Computed values

* Bi4Se4TeS in C2/m: hybrid DFT (HSE06) theoretical Eg^dir 0.863 eV